Computed values

formula	theory	remark	increase in total thickness (Δd) [angstrom]	formation energy E_f per cation (crystalline oxide reference) [eV]
a-SiO₂/mostly crystalline HfO₂ interface with a 75/25 Po/Dy mixed-oxide layer	DFT-r2SCAN	a learned potential made the glass	3.006	-0.126